DFT results

Calculations on atomic H adsorbed on α-quartz SiO2(0001) with 9.7 geminal silanols per nm² (coverage 0.70 per nm²) with HSE06-D3//r2SCAN+rVV10 (remark: the same calculation in r2SCAN+rVV10 missed its lab check) yield an Ead (negative values indicate attraction to the surface) of -0.03 eV and a ΔE_ads relative to ½ H₂(g) of 2.23 eV.